compound, space group, case, method, remark, result, measured
CuZnAlP2, #47, lattice parameters set to CuZnAlAs2 values, LDA, -, DOS(EF) 0.462 states/eV per atom, -
Pb2HfTaO6, Fm-3m, -, LDA, -, DOS(EF) 0.437 states/eV per atom, -
CdGeS2, #140, (001)-plane biaxial strain: +1.2%, PBE, -, DOS(EF) 0.362 states/eV per atom, -
FeIr3Sn4, #146, -, RPBE, not the ground state, DOS(EF) 0.617 states/eV per atom; spin polarization around the Fermi energy -59.03 %; maximum local spin moment 1.862 μB, -
rock salt CdTe, -, -, LDA, -, DOS(EF) 0.498 states/eV per atom; Fermi velocity averaged over the Fermi surface 6.084 10⁵ m/s; arithmetic mean of the Voigt and Reuss shear moduli 25.31 GPa; aggregate Young's modulus Y (VRH) 67.27 GPa; C11 121.9 GPa; C12 37.32 GPa, "CdTe (F-43m): shear modulus 14.2 GPa, Young's modulus 36.5 GPa"
Sr2HfNbO6, #123, -, PBEsol, -, DOS(EF) 0.228 states/eV per atom; arithmetic mean of the Voigt and Reuss shear moduli 91.49 GPa; aggregate Young's modulus Y (VRH) 234.6 GPa; C11 378.2 GPa; C12 79.04 GPa; C13 84.76 GPa, -
CaGa5, F-43m, -, PBEsol, -, DOS(EF) 0.595 states/eV per atom, -
Mn6IrPt, #187, "ε_biax = +1.5% in the (0001) plane, all other strains zero", r2SCAN, -, DOS(EF) 0.843 states/eV per atom, -